Computed values

Within r²SCAN+rVV10, a surface Ta atom (bonded to 10 Ta, and to Ga of the adsorbate; level with the adsorbate-free surface's top heavy atom; one of 2 alike) beside reacted GaMe3 (split into CH3Ga (on Ta) and 2 × CH3 (on Ta)) on bare Ta(110) (coverage 0.81 per nm²) (remark: other products may be lower) is found to have a length of the shortest tantalum–tantalum bond of 2.77 angstrom, a longest Ta-Ta bond distance of 3.36 angstrom and a Ta(surface)-Ga(adsorbate) bond distance of 2.67 angstrom.